With PBEsol, we obtain for the tungsten molybdenum oxide W2MoO9 [Cmmm] (+3.38% shear strain between [001] and [100]) a strain energy of 3.150 meV per atom and a shear stress σs of 2.023 GPa.